Calculated properties

Task: estimate the vdW-DF2 result for Al3GaAs4 in No. 25.
Answer: volume 25.1 Å³ per atom

Task: estimate the r²SCANh result for GaHg2CuSe4 in No. 121.
Answer: calculated bandgap 0.45 eV